DFT results

- LiTiSCl3 (space group P-31m, No. 162), carriers: electrons: HSE06 (remark: or more) maximum eigenvalue of the electron effective mass tensor at the HSE06 level 50 m_e